Computed values

r²SCAN run on V2N [P-31m], interstitial O, another low site, O takes a site of N and pushes that atom out, O next to 6 V and 1 N, host N displaced off the lattice sites, 0.17 Å from the nearest ideal N site finished: shortest O-V distance = 1.97 Å, shortest O-N distance = 2.41 Å